Q: What does DFT-r2SCAN give for Zr3Co4Si4 [Immm] (-1.6% biaxial strain in the (001) plane)?
A: The volume per atom is 13.6 Å³/atom.

Task: estimate the DFT-r2SCAN result for hexagonal Pt₅Cu [P6̄2m].
Answer: incompressibility 247 GPa

Q: What does DFT-r2SCAN give for orthorhombic V₃Nb [Cmcm]?
A: The theoretical density is 7.023 g/cm3, the mean nearest-neighbour distance is 2.587 Å, the lattice constant a is 6.159 Å, the unit-cell edge length b is 8.695 Å, the length of lattice vector c is 4.340 Å and the average of the 8 shortest interatomic distances from the V site is 2.658 Å.

Q: What does r²SCAN+D3(BJ) give for trigonal Pt₃TeSSe₄ [P3m1]?
A: The density of states within about 0.2 eV of the Fermi energy is 0.211 states/eV per atom.

Task: estimate the SevenNet-0 (machine-learned potential) result for NiCu6Zn [P4/mmm].
Answer: elastic stiffness c44 50.00 GPa, ν_VRH 0.384, longitudinal wave velocity of the polycrystalline aggregate 4.573 km/s, v_t (polycrystal) 1.981 km/s and elastic Debye temperature θ_D 291.7 K

Q: What does SCAN+rVV10 give for hexagonal CuCNTe [P6₃mc]?
A: The calculated lowest direct bandgap is 1.503 eV.

Q: What does DFT-PBEsol give for trigonal ordered CdS₀.₅Se₀.₅ [P3m1]?
A: The hole conductivity effective mass (directional harmonic mean) is 0.221 m_e, the Hill-averaged shear modulus G_H is 15.91 GPa, the Hill Young's modulus E_H is 43.63 GPa, the elastic stiffness c11 is 78.97 GPa and the elastic stiffness c12 is 48.14 GPa.

Q: What does DD-RSH-CAM+SOC give for C28H32CdO9 [C2] (at 3 GPa)?
A: The calculated lowest direct bandgap is 4.977 eV.

Q: What does SevenNet-0 (machine-learned potential) give for Ba6Cu5O15 [R32] (remark: without LO-TO splitting)?
A: The maximum zone-center phonon frequency (no LO-TO splitting) is 532 cm⁻¹.

Task: estimate the HSE12 result for triclinic C₁₀H₁₈Br₂N₄O₂Sn [P1̄].
Answer: calculated energy gap 5.28 eV

Task: estimate the PET-OMat-S (machine-learned potential) result for ScPdGa [P-62m].
Answer: ΔH_f -0.87 eV atom⁻¹

Task: estimate the PET-MAD-S 1.6 (machine-learned potential) result for stannite Cu₂ZnSiTe₄ [I4̄2m] (-1.5% uniaxial strain along [110]).
Answer: E(ε) − E(0) 1.322 meV/atom and axial stress under uniaxial loading (tensile positive) -1.046 GPa

Q: What does B3LYP give for tetragonal Ba₃GeS₄ [P4/mmm]?
A: The calculated lowest direct bandgap is 2.453 eV and the median of the optical transition energies is 5.369 eV.

Q: What does DFT-r2SCAN give for monoclinic GaIn₃N₂Sb₂ [Pm] (+2.4% uniaxial strain along [001], other dimensions held)?
A: The mean nearest-neighbour distance is 2.273 Å, the shortest Ga–neighbor distance in the first coordination shell is 1.962 Å and the distance from Ga to its farthest first-shell neighbor is 1.962 Å.

Task: estimate the DFT-r2SCAN result for orthorhombic Ta₄CoCu₃Al₄ [Amm2] (at 10 GPa).
Answer: density of states within about 0.4 eV of the Fermi energy 0.656 states/eV per atom

Task: estimate the DFT-r2SCAN result for monoclinic In₃GaAl₄SbAs₇ [Pm] (+3.6% biaxial strain in the (100) plane, other dimensions held).
Answer: E(ε) − E(0) 28.66 meV/atom and average in-plane stress (σ_xx + σ_yy)/2 (tensile > 0) 4.629 GPa

Q: What does HSE06+D3(BJ) give for orthorhombic VOBr₂ [Immm] (spins alternating (110) planes)?
A: The magnetization M is 0.00 Bohr magnetons per atom.

Q: What does PET-OMat-S (machine-learned potential) give for rhombohedral Sc₄RhCu₂In [R3̄m]?
A: The ΔH_f is -0.49 eV atom⁻¹.

Q: What does DFT-r2SCAN give for monoclinic Nb₃WTi₂C₆ [C2/m]?
A: The volume per atom is 10.7 Å³/atom.

Q: What does MACE-MPA-0 (machine-learned potential) give for NbNi5 [F-43m]?
A: The volume per atom is 12.1 Å³/atom.

Q: What does MACE-MPA-0 (machine-learned potential) give for BaPt3Cu2 [P6/mmm]?
A: The ΔH_f is -0.48 eV atom⁻¹.

Q: What does PET-OMat-S (machine-learned potential) give for Ru2CoAl2 [I4/mmm]?
A: The Hill-averaged shear modulus G_H is 79.09 GPa, the Hill Young's modulus E_H is 205.9 GPa, the elastic stiffness c11 is 220.7 GPa, the elastic stiffness c12 is 157.3 GPa, the elastic stiffness c13 is 138.1 GPa and the elastic stiffness c33 is 248.5 GPa.

Q: What does DFT-PBEsol give for trigonal HfTi₂C₂ [P3m1]?
A: The density of states within about 0.2 eV of the Fermi energy is 0.372 states/eV per atom.

Q: What does r²SCAN+rVV10 give for trigonal Mo₂VSe₂Te₄ [P3m1]?
A: The volume per atom is 24.8 Å³/atom.